With r²SCAN+U, we obtain for Pu3NiTl2O12 in No. 2 a V/N of 17.0 Å³ per atom.
With r²SCAN+rVV10 shifted to the HSE06 gap, we obtain for AcSmNa2Te4 in No. 10 a n(0) of 2.56, an ε∞ of 6.56, an index of refraction at 589 nm of 2.88, a Δn(λ → ∞) of 0.132, a birefringence value (Δn) at λ = 589 nm of 0.222 and a photon energy hν at the 1 per micron onset of direct absorption of 2.70 eV.